gallium nitride, beryllium in an interstitial position neighboring a calcium dopant on a gallium site, charge +1, C1 but nearly Cs symmetry, local vibrational mode: the 4th highest of 9 found about its light atoms, in a phonon gap / r2SCAN (remark: further local modes may be missing) / largest single-atom fractional contribution to the kinetic energy of the mode among 3 nearby nitrogen atoms: 0.19 / fraction of the mode's kinetic energy on a nearby N atom (2nd largest contribution among 3 such atoms): 0.19 / mode kinetic energy fraction on the defect Be: 0.15 / mode kinetic energy fraction on N at 1.67 Å from the defect's Be: 0.07 / mode kinetic energy fraction on N at 1.68 Å from the defect's Be: 0.06 / fraction of the mode's kinetic energy on a nearby N atom (3rd largest contribution among 3 such atoms): 0.05